First-principles data

Task: estimate the HSE06 result for Cu3TaTe3Se (0001) (R3m) (outermost layer Ta, subsurface 3 Te, from the bulk band edges).
Answer: ionization potential 4.0 eV

Q: What does r²SCAN give for Bi4Ti3O12 (010) (Pc) (outermost layer 2 O, subsurface 2 O and O, from the bulk band edges)?
A: The ionization potential is 6.7 eV.

Q: What does HSE06 give for the (01-12) surface of MoF3 (R-3c) (ending in half a plane of F over F and Mo, from the bulk band edges)?
A: The ionization potential is 7.0 eV.

Task: estimate the r²SCAN result for MgSiTeO6 (10-12) (P-31c) (outermost layer 2 O, subsurface O, from the bulk band edges).
Answer: ionization potential 8.5 eV